an independent-particle absorption spectrum (r2SCAN+rVV10, shifted to HSE06's gap) gives AgSnF5 (I-4) (remark: by direct transitions alone, 0.35 eV above the indirect gap) a photon energy at which the absorption coefficient reaches 1 μm⁻¹ of 3.98 eV.
r2SCAN with independent particles and HSE06's gap, where absorption reaches 1 per μm gives NaHfF5 (Cmcm) (gap: HSE06, wavelength: 589, thickness: 500) a photon energy at which the absorption coefficient reaches 1 μm⁻¹ of 9.63 eV.
r2SCAN with independent particles and G0W0's gap, where absorption reaches 1 per μm gives Ba3LuSb2O9 (Immm) (gap: G0W0, wavelength: 297, thickness: 500) (remark: by direct transitions alone, 0.14 eV above the indirect gap) a photon energy at which the absorption coefficient reaches 1 μm⁻¹ of 3.50 eV.
r2SCAN+rVV10 with independent particles and r2SCAN+rVV10's gap, where absorption reaches 1 per μm predicts that HfGeTe4 (Pmn2_1) (remark: by direct transitions alone, 0.24 eV above the indirect gap) has a photon energy at which the absorption coefficient reaches 1 μm⁻¹ of 0.94 eV.
r2SCAN+rVV10 with independent particles and HSE06's gap, where absorption reaches 1 per μm gives Rb3Sn2Br9 (P3m1) (remark: by direct transitions alone, 0.20 eV above the indirect gap) a photon energy at which the absorption coefficient reaches 1 μm⁻¹ of 1.30 eV.
r2SCAN with independent particles and HSE06's gap, where absorption reaches 1 per μm predicts that Hg2Mo2O7 (P-1) (remark: by direct transitions alone, 0.21 eV above the indirect gap) has a photon energy at which the absorption coefficient reaches 1 μm⁻¹ of 3.69 eV.
r2SCAN with independent particles and G0W0's gap, where absorption reaches 1 per μm gives Ba2CaSeO6 (Fm-3m) (remark: 0.68 eV above the gap) a photon energy at which the absorption coefficient reaches 1 μm⁻¹ of 5.61 eV.
r2SCAN with independent particles and r2SCAN's gap, where absorption reaches 1 per μm gives chalcopyrite zinc germanium arsenide (I-42d) a photon energy at which the absorption coefficient reaches 1 μm⁻¹ of 0.77 eV.
an independent-particle absorption spectrum (r2SCAN, shifted to HSE06's gap) predicts that CsNa2As (Fm-3m) has a photon energy at which the absorption coefficient reaches 1 μm⁻¹ of 1.26 eV, an ε_∞ (IPA) of 7.59, a polarization anisotropy of the absorption onset of 0.00 eV and a computed offset of the absorption edge above E_g of 0.05 eV.
an independent-particle absorption spectrum (r2SCAN, shifted to HSE06's gap) predicts that rhombohedral GeSe (R3m) has a photon energy at which the absorption coefficient reaches 1 μm⁻¹ of 0.71 eV, an ε_∞ (IPA) of 25.69, a polarization anisotropy of the absorption onset of 0.08 eV and a computed offset of the absorption edge above E_g of 0.04 eV.
r2SCAN+rVV10 with independent particles and HSE06's gap, where absorption reaches 1 per μm gives Zn4InGaO7 (P6_3/mmc) a photon energy at which the absorption coefficient reaches 1 μm⁻¹ of 2.87 eV.
r2SCAN+D4 with independent particles and r2SCAN+D4's gap, where absorption reaches 1 per μm predicts that 3R-Lu2CCl2 (remark: by direct transitions alone, 0.14 eV above the indirect gap) has a photon energy at which the absorption coefficient reaches 1 μm⁻¹ of 1.35 eV.